First-principles data

formula; symmetry; case; theory; remark; result
Ge5Si10C; P3m1; +2% biaxial strain in the (0001) plane; LAK; -; density of states within about 0.4 eV of the Fermi level 0.040 states/eV per atom
C22H18B2; P21/c; at 8 GPa; HSE06+D3; -; calculated smallest direct gap 2.589 eV
monoclinic Ag9Cu; C2/m, monoclinic; +2% uniaxial strain parallel to [001]; MS-PBEl; -; density of states within about 0.2 eV of the Fermi level 0.245 states/eV per atom
In2CoAu3Sn3; P3m1; on the lattice of In2AgAu3Sn3; r2SCAN meta-GGA; -; net moment 0.24 μB/atom
Pd7Al; I4/mmm; +0.8% biaxial strain in the (001) plane; r2SCAN meta-GGA; -; strain normal to the (001) plane -1.193 %
rhombohedral Cs3RhF6; R-3, rhombohedral; -; PET-MAD-S 1.6 (machine-learned potential); -; "shear modulus (Hill average) 9.11 GPa; Young's modulus (Hill average) 25.15 GPa; elastic constant C11 47.74 GPa; elastic constant C12 31.68 GPa; elastic constant C13 27.24 GPa; elastic constant C33 47.79 GPa"
triclinic BeK2SiTeSe3; P1, triclinic; -; DFT (PBEsol); -; mean electron mass 1.07 m_e
MnCo2Al; Pm-3m; -; r2SCAN+rVV10; doubtful: the average over energy may be far from the value at the Fermi level itself, and can even change the other way; density of states within about 0.4 eV of the Fermi level 0.804 states/eV per atom